Computed values

Q: What does r2SCAN + SOC give for NaPb2BiCl8 (P2/m)?
A: The Eg (r2SCAN+SOC) is 2.37 eV.

Task: estimate the r²SCAN result for VMn₂Ir (Fm3̄m).
Answer: cell volume per atom 14 Å^3/atom

Q: What does r²SCAN give for SrPd₄Si₂ (P4₂/mnm)?
A: The optical reflectivity R at 450 nm is 51 %, the optical reflectivity R at 550 nm is 57 %, the optical reflectivity R at 633 nm is 64 % and the optical reflectivity R at 650 nm is 64 %.

Q: What does r2SCAN shifted to the HSE06 gap give for RhGeF₆ (P1̄)?
A: The refractive index extrapolated to infinite wavelength is 1.59, the electronic part of the relative permittivity (εel) is 2.52, the 589 nm refractive index is 1.61, the long-wavelength birefringence is 0.055, the birefringence Δn at 589 nm is 0.059 and the Abbe no. is 32.

Q: What does r²SCAN give for Rh₂O₃ (Pbca)?
A: The stiffness matrix element C11 is 405 GPa, the stiffness matrix element C12 is 218 GPa, the stiffness matrix element C13 is 172 GPa, the stiffness matrix element C22 is 403 GPa, the stiffness matrix element C23 is 144 GPa and the stiffness matrix element C33 is 445 GPa.

Q: What does r²SCAN give for Ba₃HfSn₂O₉ (P3̄m1)?
A: The electron band mass is 0.33 m_0.

Q: What does r²SCAN give for Ba2CaMg3 (P4/mmm)?
A: The density of electronic states at εF is 0.77 per eV per atom.

Task: estimate the r2SCAN+rVV10 shifted to the HSE06 gap result for MgTeCl₆ (C2/m).
Answer: RI at 589 nm (along b) 2.20, index of refraction at 32° to the a-axis for a wavelength of 589 nm 2.30 and n(589 nm) at 50° from c 2.31

Q: What does r²SCAN give for CrRh4Ge2 (R-3m)?
A: The partial DOS of Cr 3d states at EF per eV and Cr atom is 0.58, the partial DOS of Rh 4d states at EF per eV and Rh atom is 0.32, the partial DOS of Ge 4s states at EF per eV and Ge atom is 0.004 and the partial DOS of Ge 4p states at EF per eV and Ge atom is 0.039.

Q: What does r2SCAN+U give for Bi₆VO₈(PO₄)₂ (C2)?
A: The G-modulus is 39.0 GPa, the Young's modulus of elasticity is 96.8 GPa, the lateral contraction ratio ν is 0.24, the ρ is 7.95 g/cm³, the bulk modulus B is 59.9 GPa and the universal anisotropic index is 0.82.

Task: estimate the r2SCAN+U result for Mn(PO4)F (P-1).
Answer: stiffness matrix element C44 92.1 GPa, stiffness matrix element C55 69.0 GPa, stiffness matrix element C66 27.9 GPa, stiffness matrix element C14 -12.6 GPa, stiffness matrix element C15 -3.1 GPa and stiffness matrix element C16 3.2 GPa

Task: estimate the r²SCAN result for HfRhPtIn (F4̄3m).
Answer: σ_abs/V for a small spherical nanoparticle in water at λ = 400–700 nm 15 μm²/μm³ and σ_abs/V for a small spherical nanoparticle in water at λ = 700–1350 nm 8.4 μm²/μm³